First-principles data

According to MACE-MPA-0 (machine-learned potential), a (0001) slab of hexagonal close-packed lanthanum metal (6.0 Å slab) has a surface formation energy of 0.51 J/m². At the PBEsol level, a (10-10) slab of trigonal Zr3CN2 (space group P-3m1) (5.6 Å slab) shows a surface formation energy of 2.97 J/m².